Relaxed structures from a DFT study of interstitial Cu at the Cd core of the 30° Shockley partial in CdTe (F-43m)

They can include metastable forms and reference structures, such as a clean host or a free molecule. Learned potentials proposed many of the starting structures, and made any amorphous part.

The defect in the dipole's cell (Cd288CuTe288), relaxed in r2SCAN:
577
Lattice="24.8616 -22.7179 1.0841 23.4425 22.7179 -1.3517 0 0 18.5481" pbc="T T T"
Cd 33.176 11.876 -0.667
Te 30.516 10.889 -0.552
Cd 17.068 11.732 -0.553
Te 17.067 14.61 -0.55
Te 19.808 7.06 -0.491
Te 27.882 7.091 -0.456
Cd 22.481 8.003 -0.45
Cd 30.537 8.064 -0.531
Te 22.471 10.854 -0.49
Cd 25.153 11.791 -0.49
Te 25.18 14.635 -0.465
Cd 19.768 15.391 -0.468
Cd 27.861 15.612 -0.507
Cd 27.951 4.258 -0.361
Te 19.902 18.411 -0.404
Te 27.902 18.446 -0.422
Cd 22.63 19.394 -0.378
Te 30.864 -0.507 -0.134
Cd 17.444 0.377 -0.056
Cd 25.511 0.473 -0.139
Cd 33.472 0.518 -0.134
Te 20.349 -4.244 0.125
Cd 23.007 -3.305 0.058
Cd 31.088 -3.347 0.105
Te 36.596 -4.219 0.202
Te 17.76 -8.029 0.343
Cd 36.578 -7.104 0.321
Cd 15.042 -3.24 0.341
Cd 12.415 -7.07 0.614
Cd 39.293 -3.397 0.605
Te 9.735 -8.029 0.731
Te 12.397 -4.276 0.69
Cd 7.145 -3.278 0.847
Cu 44.009 -1.828 0.906
Te 39.546 -0.519 0.911
Te 47.631 -0.473 0.854
Cd 45.077 0.68 0.94
Te 7.245 -0.446 0.963
Cd 4.619 0.513 1.087
Te 4.872 3.343 1.324
Cd 7.599 4.259 1.335
Cd 39.941 4.391 1.327
Te 7.648 7.11 1.44
Te 39.92 7.188 1.408
Cd 37.189 0.775 1.562
Te 13.115 3.179 1.617
Te 37.243 3.525 1.635
Cd 10.368 7.976 1.554
Cd 34.529 8.138 1.626
Te 34.527 10.947 1.643
Cd 13.054 11.771 1.644
Te 15.757 7.036 1.735
Cd 15.773 4.167 1.785
Te 31.894 7.12 1.785
Cd 18.436 7.972 1.82
Te 18.438 10.836 1.772
Te 26.502 10.866 1.828
Cd 21.12 11.773 1.829
Cd 29.172 11.834 1.771
Te 29.181 14.663 1.806
Cd 23.855 15.581 1.849
Te 21.26 3.305 1.935
Cd 31.928 4.299 1.867
Te 23.853 7.084 1.874
Cd 26.523 8.029 1.86
Te 21.156 14.639 1.857
Te 23.906 18.426 1.937
Cd 26.601 19.404 1.906
Cd 13.595 0.308 1.986
Te 29.304 3.297 1.965
Cd 23.924 4.243 1.968
Te 26.866 -0.485 2.189
Te 34.845 -0.505 2.202
Cd 21.503 0.477 2.173
Cd 29.513 0.471 2.172
Te 18.867 -0.481 2.257
Cd 24.447 -18.396 2.439
Te 24.372 -4.25 2.381
Te 32.479 -4.266 2.439
Cd 27.04 -3.319 2.372
Te 21.714 -19.286 2.512
Te 24.473 -15.572 2.526
Cd 27.168 -14.636 2.499
Te 27.171 -11.799 2.522
Cd 29.86 -10.877 2.539
Te 21.775 -8.019 2.541
Te 29.839 -8.03 2.494
Cd 24.446 -7.082 2.483
Cd 32.526 -7.127 2.55
Cd 35.166 -3.373 2.489
Cd 19.002 -3.303 2.451
Cd 19.162 -14.602 2.621
Te 35.231 -11.873 2.621
Cd 21.815 -10.844 2.566
Te 16.366 -4.282 2.624
Te 19.139 -11.789 2.665
Te 37.916 -8.07 2.657
Cd 16.416 -7.09 2.671
Cd 13.766 -10.844 2.848
Te 13.749 -8.036 2.914
Cd 40.605 -7.189 2.874
Te 40.647 -4.316 2.931
Cd 11.124 -3.276 3.037
Cd 8.413 -7.074 3.058
Te 8.439 -4.256 3.149
Cd 43.341 -3.474 3.089
Te 43.573 -0.533 3.17
Cd 40.932 0.521 3.206
Te 11.19 -0.474 3.336
Cd 8.585 0.541 3.265
Te 3.29 -0.473 3.398
Cd 0.665 0.51 3.458
Te 41.173 3.314 3.626
Te 8.947 3.349 3.662
Cd 38.579 8.129 3.741
Cd 11.72 4.177 3.866
Te 11.695 7.044 3.897
Te 35.894 7.222 3.936
Cd 35.843 4.428 3.969
Te 14.398 10.823 3.975
Cd 33.176 11.878 3.971
Te 17.207 3.284 4.146
Cd 14.392 7.946 4.05
Cd 30.537 8.065 4.106
Te 22.474 10.855 4.148
Te 30.516 10.89 4.085
Cd 17.081 11.746 4.091
Cd 25.153 11.802 4.147
Te 17.112 14.614 4.096
Cd 27.852 15.613 4.13
Te 33.278 3.323 4.194
Cd 19.875 4.223 4.244
Te 19.811 7.072 4.152
Te 27.882 7.091 4.18
Cd 22.487 8.007 4.189
Te 25.17 14.645 4.171
Cd 19.796 15.541 4.181
Te 27.899 18.447 4.216
Te 25.298 3.303 4.297
Cd 27.95 4.259 4.276
Te 19.889 18.403 4.264
Cd 22.596 19.367 4.264
Te 14.902 -0.504 4.494
Te 22.866 -0.476 4.501
Te 30.863 -0.504 4.507
Cd 25.514 0.474 4.496
Cd 33.473 0.519 4.515
Cd 17.521 0.475 4.58
Cd 28.423 -18.428 4.735
Te 28.409 -4.258 4.702
Cd 23.016 -3.305 4.696
Cd 31.086 -3.344 4.743
Te 25.716 -19.383 4.757
Te 28.487 -15.589 4.816
Cd 31.191 -14.667 4.848
Cd 25.826 -10.862 4.842
Te 25.796 -8.026 4.805
Cd 28.475 -7.101 4.806
Te 20.362 -4.254 4.768
Te 36.601 -4.217 4.841
Cd 20.394 -18.398 4.877
Te 20.461 -15.581 4.937
Cd 23.149 -14.631 4.855
Te 23.145 -11.802 4.883
Te 31.204 -11.815 4.861
Cd 33.905 -10.92 4.942
Te 33.899 -8.051 4.877
Cd 20.426 -7.077 4.864
Cd 15.025 -3.281 4.942
Cd 17.795 -10.85 4.994
Te 17.765 -8.036 4.984
Cd 36.578 -7.102 4.964
Te 15.116 -11.781 5.155
Cd 12.417 -7.082 5.251
Cd 39.296 -3.383 5.265
Te 9.735 -8.027 5.37
Te 12.393 -4.278 5.35
Cd 7.143 -3.283 5.478
Te 39.593 -0.507 5.539
Te 47.615 -0.507 5.481
Te 7.254 -0.45 5.589
Cd 44.996 0.463 5.591
Cd 4.624 0.51 5.73
Cd 12.498 0.303 5.835
Te 4.882 3.34 5.964
Cd 7.613 4.254 5.995
Cd 39.937 4.385 5.965
Te 39.922 7.185 6.044
Te 7.655 7.106 6.086
Cd 37.226 0.761 6.194
Te 13.032 3.169 6.185
Cd 10.378 7.959 6.237
Te 37.243 3.516 6.271
Cd 34.529 8.139 6.265
Te 34.528 10.947 6.28
Cd 13.054 11.785 6.281
Cd 15.742 4.072 6.443
Te 15.733 6.97 6.377
Te 31.893 7.121 6.422
Te 18.429 10.809 6.412
Cd 29.17 11.832 6.408
Te 29.175 14.661 6.442
Cd 31.927 4.301 6.505
Te 23.857 7.083 6.511
Cd 18.402 7.942 6.462
Cd 26.525 8.03 6.497
Te 26.5 10.867 6.463
Cd 21.107 11.757 6.467
Te 21.149 14.614 6.486
Cd 23.833 15.573 6.496
Cd 26.587 19.401 6.543
Te 21.268 3.303 6.577
Te 29.303 3.298 6.603
Cd 23.93 4.243 6.607
Te 23.896 18.418 6.579
Te 26.863 -0.485 6.828
Te 34.867 -0.502 6.838
Cd 21.514 0.474 6.807
Cd 29.51 0.472 6.812
Te 18.878 -0.475 6.889
Te 24.373 -4.249 7.023
Cd 27.041 -3.318 7.011
Te 21.709 -19.426 7.146
Cd 24.395 -18.429 7.081
Cd 27.154 -14.648 7.135
Te 29.837 -8.032 7.129
Cd 24.445 -7.082 7.122
Te 32.48 -4.264 7.075
Cd 35.168 -3.371 7.126
Cd 18.987 -3.301 7.071
Te 24.464 -15.599 7.164
Te 27.166 -11.809 7.159
Cd 29.854 -10.88 7.174
Cd 21.816 -10.844 7.208
Te 21.774 -8.019 7.184
Cd 32.524 -7.125 7.182
Cd 19.163 -14.6 7.271
Te 35.238 -11.883 7.271
Te 19.139 -11.788 7.308
Te 37.93 -8.058 7.294
Cd 16.416 -7.075 7.301
Te 16.353 -4.271 7.256
Cd 13.767 -10.841 7.485
Cd 40.623 -7.166 7.495
Te 13.753 -8.033 7.554
Te 40.685 -4.296 7.564
Cd 8.405 -7.075 7.698
Cd 43.387 -3.372 7.66
Cd 11.084 -3.214 7.666
Te 8.425 -4.26 7.787
Te 43.579 -0.519 7.848
Cd 8.649 0.432 7.904
Cd 40.962 0.524 7.872
Te 3.27 -0.474 8.029
Cd 0.629 0.488 8.095
Te 11.235 -0.485 8.164
Te 8.928 3.284 8.311
Te 41.177 3.323 8.263
Cd 38.58 8.127 8.377
Cd 11.702 4.034 8.524
Te 11.704 6.949 8.549
Cd 35.846 4.425 8.604
Te 35.896 7.219 8.572
Te 14.393 10.814 8.606
Cd 33.175 11.876 8.608
Cd 14.373 7.937 8.673
Cd 30.536 8.064 8.744
Te 30.515 10.89 8.722
Cd 17.075 11.748 8.721
Te 17.115 14.614 8.723
Te 17.196 3.231 8.792
Te 33.279 3.323 8.829
Te 19.808 7.057 8.784
Te 27.881 7.092 8.818
Cd 22.482 7.998 8.824
Te 22.474 10.845 8.785
Cd 25.15 11.798 8.783
Te 25.171 14.64 8.808
Cd 19.802 15.549 8.801
Cd 27.85 15.613 8.767
Te 25.299 3.303 8.938
Cd 19.848 4.204 8.873
Cd 27.95 4.26 8.914
Te 19.875 18.405 8.879
Te 27.897 18.446 8.851
Cd 22.57 19.372 8.899
Te 14.861 -0.552 8.956
Te 22.861 -0.475 9.144
Te 30.869 -0.506 9.141
Cd 25.51 0.474 9.136
Cd 33.48 0.518 9.145
Cd 17.444 0.376 9.218
Te 28.411 -4.26 9.339
Cd 23.007 -3.305 9.333
Te 25.705 -19.399 9.389
Cd 28.408 -18.437 9.365
Te 25.797 -8.03 9.442
Cd 28.476 -7.103 9.443
Te 20.349 -4.245 9.4
Cd 31.088 -3.346 9.38
Cd 20.419 -18.434 9.481
Te 28.479 -15.595 9.451
Cd 31.178 -14.663 9.48
Cd 23.146 -14.64 9.49
Te 23.146 -11.81 9.52
Te 31.201 -11.812 9.496
Cd 25.826 -10.866 9.479
Te 33.9 -8.038 9.511
Cd 20.421 -7.067 9.502
Te 36.609 -4.212 9.477
Te 20.467 -15.609 9.568
Cd 33.899 -10.903 9.571
Cd 17.794 -10.845 9.634
Te 17.76 -8.03 9.619
Cd 36.584 -7.097 9.597
Cd 15.042 -3.241 9.614
Te 15.116 -11.782 9.791
Cd 12.414 -7.071 9.888
Cd 39.312 -3.385 9.884
Te 9.735 -8.03 10.005
Te 12.397 -4.277 9.964
Cd 7.139 -3.278 10.12
Te 47.576 -0.5 10.127
Te 39.591 -0.507 10.187
Te 7.233 -0.446 10.237
Cd 44.93 0.467 10.193
Cd 4.602 0.505 10.36
Te 4.866 3.337 10.599
Cd 7.593 4.258 10.609
Cd 39.941 4.387 10.597
Te 7.647 7.11 10.714
Te 39.923 7.186 10.681
Cd 37.225 0.761 10.836
Cd 10.367 7.978 10.827
Te 13.114 3.178 10.89
Te 37.245 3.517 10.908
Cd 34.53 8.136 10.9
Te 34.526 10.945 10.917
Cd 13.058 11.781 10.914
Te 15.756 7.034 11.008
Te 18.437 10.83 11.045
Cd 29.17 11.835 11.045
Cd 15.772 4.166 11.058
Cd 31.929 4.299 11.141
Te 31.894 7.12 11.059
Cd 18.435 7.969 11.094
Cd 26.521 8.031 11.134
Te 26.5 10.868 11.102
Cd 21.117 11.769 11.098
Te 21.152 14.623 11.116
Te 29.178 14.664 11.078
Cd 23.837 15.576 11.128
Te 21.26 3.305 11.21
Te 29.304 3.297 11.239
Cd 23.924 4.243 11.243
Te 23.853 7.083 11.15
Te 23.899 18.42 11.204
Cd 26.588 19.405 11.175
Cd 13.593 0.307 11.257
Cd 21.503 0.477 11.447
Cd 29.515 0.471 11.445
Te 18.867 -0.481 11.532
Te 26.867 -0.486 11.463
Te 34.865 -0.501 11.474
Cd 27.039 -3.32 11.646
Cd 24.394 -18.437 11.714
Te 24.372 -4.251 11.655
Te 32.482 -4.266 11.712
Cd 19.002 -3.304 11.725
Te 21.708 -19.425 11.788
Te 24.464 -15.604 11.8
Cd 27.153 -14.651 11.773
Te 27.167 -11.811 11.796
Cd 29.855 -10.883 11.812
Cd 21.813 -10.847 11.841
Te 21.774 -8.022 11.815
Te 29.838 -8.034 11.767
Cd 24.445 -7.084 11.757
Cd 32.525 -7.128 11.821
Cd 35.169 -3.37 11.757
Cd 19.17 -14.616 11.897
Te 35.235 -11.87 11.895
Te 19.14 -11.8 11.94
Te 37.932 -8.06 11.928
Cd 16.414 -7.089 11.944
Te 16.366 -4.282 11.898
Cd 13.765 -10.846 12.122
Cd 40.625 -7.165 12.116
Te 13.749 -8.038 12.188
Te 40.688 -4.295 12.197
Cd 8.41 -7.074 12.331
Cd 43.394 -3.373 12.274
Cd 11.124 -3.276 12.31
Te 8.439 -4.256 12.42
Te 43.581 -0.522 12.516
Cd 8.584 0.54 12.533
Cd 40.965 0.523 12.514
Te 11.189 -0.474 12.607
Te 3.265 -0.472 12.67
Cd 0.623 0.488 12.71
Te 8.947 3.348 12.933
Te 41.175 3.323 12.9
Cd 38.58 8.125 13.013
Cd 11.719 4.177 13.139
Cd 35.846 4.423 13.238
Te 11.695 7.045 13.169
Te 35.896 7.218 13.209
Te 14.398 10.824 13.246
Cd 33.175 11.878 13.244
Cd 14.392 7.947 13.322
Te 17.207 3.284 13.42
Te 19.812 7.072 13.427
Cd 30.537 8.065 13.379
Te 22.474 10.856 13.423
Te 30.516 10.89 13.358
Cd 17.081 11.749 13.358
Cd 25.153 11.803 13.422
Te 17.114 14.617 13.354
Te 25.17 14.645 13.447
Cd 19.798 15.547 13.424
Cd 27.852 15.614 13.403
Te 33.279 3.323 13.467
Cd 19.875 4.223 13.519
Cd 27.95 4.259 13.549
Te 27.882 7.091 13.453
Cd 22.486 8.008 13.465
Te 19.894 18.406 13.498
Te 27.9 18.448 13.482
Cd 22.597 19.364 13.531
Te 25.298 3.303 13.573
Te 14.902 -0.504 13.765
Te 22.866 -0.476 13.775
Te 30.868 -0.505 13.779
Cd 25.514 0.474 13.769
Cd 33.479 0.518 13.781
Cd 17.521 0.476 13.854
Te 25.703 -19.4 14.027
Cd 28.406 -18.436 14.004
Te 20.362 -4.255 14.042
Te 28.409 -4.26 13.975
Cd 23.016 -3.305 13.97
Cd 31.086 -3.344 14.014
Cd 20.418 -18.437 14.112
Te 28.482 -15.595 14.088
Cd 31.185 -14.67 14.12
Cd 23.144 -14.639 14.121
Te 31.202 -11.818 14.134
Cd 25.824 -10.866 14.114
Te 33.9 -8.051 14.148
Te 25.796 -8.029 14.078
Cd 20.425 -7.077 14.137
Cd 28.474 -7.103 14.078
Te 36.605 -4.214 14.111
Te 20.466 -15.611 14.208
Te 23.144 -11.809 14.156
Cd 33.904 -10.921 14.213
Cd 36.579 -7.1 14.226
Cd 15.024 -3.281 14.215
Cd 17.794 -10.85 14.263
Te 17.764 -8.037 14.257
Te 15.116 -11.784 14.428
Cd 12.417 -7.082 14.524
Cd 39.307 -3.382 14.504
Te 9.734 -8.027 14.642
Te 12.392 -4.279 14.623
Cd 7.144 -3.282 14.748
Te 39.599 -0.508 14.835
Te 47.617 -0.51 14.776
Cd 44.992 0.457 14.799
Te 7.253 -0.449 14.858
Cd 4.622 0.51 14.986
Cd 12.499 0.304 15.106
Te 4.881 3.339 15.231
Cd 39.935 4.384 15.231
Cd 7.613 4.253 15.265
Te 39.922 7.184 15.319
Te 7.653 7.105 15.358
Cd 37.227 0.758 15.477
Te 13.033 3.17 15.457
Te 37.242 3.514 15.545
Cd 10.377 7.957 15.509
Cd 34.529 8.139 15.535
Te 15.735 6.972 15.649
Te 34.528 10.947 15.553
Cd 13.051 11.78 15.55
Cd 15.743 4.074 15.717
Te 31.894 7.121 15.696
Cd 18.404 7.947 15.734
Te 18.43 10.817 15.684
Te 26.502 10.866 15.737
Cd 21.11 11.766 15.737
Cd 29.172 11.832 15.682
Te 21.151 14.634 15.748
Te 29.178 14.661 15.713
Cd 31.928 4.3 15.777
Te 23.857 7.085 15.787
Cd 26.526 8.029 15.771
Cd 23.85 15.576 15.775
Te 23.91 18.423 15.848
Cd 26.605 19.403 15.813
Te 21.268 3.304 15.852
Te 29.303 3.297 15.875
Cd 23.93 4.244 15.882
Te 26.863 -0.485 16.1
Te 34.864 -0.501 16.111
Cd 21.514 0.474 16.081
Cd 29.51 0.471 16.081
Te 18.878 -0.474 16.163
Cd 24.389 -18.435 16.346
Te 32.479 -4.266 16.347
Te 24.373 -4.25 16.296
Cd 18.986 -3.301 16.344
Cd 27.041 -3.319 16.284
Te 21.702 -19.439 16.43
Te 24.461 -15.604 16.434
Cd 27.151 -14.651 16.406
Te 27.165 -11.811 16.432
Cd 29.853 -10.882 16.446
Te 29.837 -8.034 16.402
Cd 24.445 -7.082 16.394
Cd 35.166 -3.37 16.391
Cd 19.162 -14.6 16.522
Te 35.234 -11.885 16.543
Cd 21.815 -10.844 16.477
Te 21.774 -8.02 16.456
Cd 32.524 -7.126 16.452
Te 16.352 -4.271 16.53
Te 19.138 -11.788 16.576
Te 37.92 -8.062 16.563
Cd 16.416 -7.074 16.573
Cd 40.611 -7.176 16.736
Cd 13.767 -10.841 16.758
Te 13.752 -8.034 16.827
Te 40.663 -4.304 16.834
Cd 43.362 -3.438 16.857
Cd 11.085 -3.213 16.939
Cd 8.408 -7.074 16.971
Te 8.425 -4.259 17.059
Te 43.575 -0.534 17.193
Cd 8.65 0.433 17.172
Cd 40.935 0.521 17.179
Te 3.294 -0.473 17.302
Cd 0.667 0.51 17.345
Te 11.235 -0.483 17.434
Te 41.172 3.32 17.539
Te 8.928 3.285 17.582
Cd 38.579 8.129 17.648
Cd 11.703 4.032 17.797
Te 11.702 6.948 17.822
Te 35.895 7.222 17.845
Cd 35.844 4.428 17.874
Cd 14.372 7.932 17.946
Te 14.386 10.81 17.879
Te 17.196 3.233 18.065
Te 33.279 3.324 18.104
Cd 19.848 4.207 18.147
Te 14.86 -0.551 18.231
Te 25.299 3.303 18.211
Te 22.862 -0.475 18.417
Cd 28.423 -18.429 18.634
Te 28.411 -4.26 18.612
Te 25.715 -19.383 18.656
Cd 20.391 -18.398 18.714
Te 28.482 -15.589 18.723
Te 25.798 -8.027 18.715
Cd 28.477 -7.103 18.715
Te 20.462 -15.583 18.836
Cd 31.182 -14.662 18.753
Cd 23.149 -14.633 18.755
Te 23.146 -11.804 18.792
Te 31.201 -11.811 18.769
Cd 25.828 -10.863 18.75
Cd 33.899 -10.905 18.844
Te 33.895 -8.04 18.784
Cd 20.421 -7.067 18.775
Cd 17.794 -10.843 18.902
Te 15.116 -11.78 19.064
